First-principles data

N<sub>3</sub>Nb<sub>4</sub> (#139), vacancy-assisted Ru migration, on Nb's site, paired with a vacancy of Nb; PBEsol on r2SCAN geometries (remark: the same calculation in r2SCAN missed its lab check); activation energy of diffusion at a fixed vacancy concentration 3.10 eV
alpha-aluminum(III) oxide, Rh-for-Al substitution, net spin 2 μB at charge -2 and 1 μB at charge -3; r2SCAN (remark: one charge is never the lowest (negative U); from an extrapolated curve; such values missed their lab check); relaxation energy in charge state -3, from the equilibrium geometry of charge state -2 2.18 eV
short-circuited SrRuO<sub>3</sub>/BaTiO<sub>3</sub>/SrRuO<sub>3</sub> (001) capacitor with a tetragonal P4mm film and RuO<sub>2</sub>-terminated electrodes, 17 cation planes thick, ending in BaO, at -3% biaxial strain, cubic perovskite SrRuO3 strained to fit the film, abrupt single-domain model; r2SCAN+rVV10 (remark: the same calculation in HSE06 missed its lab check; sensitive to the k-mesh; sensitive to spin; carriers spilled into the film in r2SCAN+rVV10, so barriers and fields reflect a pinned band edge, not the interface); n-type Schottky barrier with polarisation pointing away from the interface 1.32 eV; electron injection barrier at the electrode to which the polarization points -0.12 eV; Schottky barrier for holes Φ<sub>Bp</sub> (P away from the contact) 0.97 eV; hole barrier height for polarization directed toward the interface 2.41 eV
rutile TiO<sub>2</sub>, (100) film strained 50% of the way to the lattice of SnO2, space group Pnn2, the ideal rutile cell's axes, single domain at 0 K and fixed strain; LDA (remark: the same calculation in r2SCAN+rVV10 missed its lab check; the cell is polar, so this may be a frozen ferroelectric's response; undoped rutile TiO2 comes out much too soft); out-of-plane differential permittivity averaged over fields from −1 to +1 MV/cm 95.6; induced out-of-plane polarisation at a field of 1 MV/cm 8.37 μC/cm2; out-of-plane energy storage density at 1 MV/cm 4.21 J/cm³
gas-phase dissociative electron attachment e⁻ + SnCpCl3 → SnCpCl2⁻ (rearranged) + Cl; ωB97M-V//ωB97X-D3(BJ) (remark: not checked against measurements); reaction threshold energy from thermochemistry at 0 K -0.11 eV
amorphous mixed oxide of indium, gallium and zinc in the atomic proportions 1:3:2, O atom (bonded to 1 Ga and 2 Zn; 2.59 Å from the defect) at interstitial H (charge -1; as a hydroxyl; nearest metals Ga at 2.3 Å, Zn at 2.6 Å, Ga at 2.7 Å, Zn at 2.9 Å and Zn at 3.3 Å); LAK on r2SCAN geometries (remark: such values missed their lab check; a learned potential made the glass; metals trap two of the electrons, and in HSE06 such forms are almost never as stable as charge +1); C_Q (e²qQ/h) of ¹⁷O 4.70 MHz
wurtzite Al<sub>0.67</sub>Sc<sub>0.33</sub>N doped with Ca on 6.25% of cation sites and charge-compensated by vacancies on 2.08% of the N sites, stress-free, one quasi-random Al29Sc16Ca3N47 cell, single domain; r2SCAN+rVV10 (remark: this method missed its lab check); d33 22.7 pm/V; d31 -8.5 pm/V; d15 -3.5 pm/V; piezoelectric strain coefficient d33,f of a laterally clamped film, along c 12.32 pm/V
HfO<sub>2</sub>:Ca (Pca2₁, 6.25% cation-site substitution, 3.12% of O sites vacant for charge balance), (001) film at -2% biaxial strain, one quasi-random Hf30Ca2O62 cell; r2SCAN (remark: not checked against measurements); average low-frequency dielectric constant at constant strain 19.9; out-of-plane static dielectric constant at fixed strain 21.8; mean electronic dielectric constant 4.60; static dielectric constant along the long a axis at fixed strain 17.9; ε<sub>b</sub> at fixed strain (static) 20.1; static relative permittivity ε<sub>r</sub> along the polar c-axis at constant strain 21.8
regular Al-O bond near the a-Al<sub>2</sub>O<sub>3</sub>/a-InGaZn<sub>4</sub>O<sub>7</sub> interface, 0.9 Å into the amorphous Al2O3 from interface 1, total charge 0, reaction: Al-O + H2 → Al-H + H-O; RPBE + transition-state theory with a kT/h prefactor (remark: one path at one site in one model; the reactants have a lower arrangement; not checked against measurements); lg(k<sub>f</sub>/s⁻¹), ZPE-corrected, at 125 °C 2.2; lg(k<sub>f</sub>/s⁻¹), ZPE-corrected, at 400 °C 6.8
Ge-doped polar orthorhombic Hf<sub>0.5</sub>Zr<sub>0.5</sub>O<sub>2</sub> (Pca2₁) with Ge on 6.25% of cation sites, (001) film at -1% biaxial strain, one quasi-random Hf15Zr15Ge2O64 cell, uniform polarization reversal with the polar and spacer layers swapping roles; LDA (remark: the same calculation in r2SCAN+rVV10 missed its lab check; real films switch at far lower fields); intrinsic switching field from the maximum slope of the energy path, forward 10.2 MV/cm; theoretical intrinsic coercivity from the steepest slope of the polarization-reversal path, backward 9.8 MV/cm
third activated complex of the reaction in which HCl splits the indium–phosphorus bond of InCl<sub>2</sub>(H<sub>2</sub>O)-PH<sub>2</sub> (a cluster mimicking InP) in aqueous solution, 3 further explicit waters, etchant at 1 mol/L, its parts already together, a path on which the metal first binds the new group; at this point: In-P breaks; B3LYP-D4/C-PCM; indium–phosphorus separation along the bond to the leaving group 3.851 Å; abs(ν<sub>imag</sub>) 43 1/cm
reaction step from RhCl(CO)<sub>2</sub>* and BH<sub>2</sub>* to Rh(CO)<sub>2</sub>* and BH<sub>2</sub>Cl* on the Rh(111) facet; RPBE//rev-vdW-DF2 (remark: this method puts whole depositions too far uphill); ΔE of reaction with adsorbates at infinite separation 0.17 eV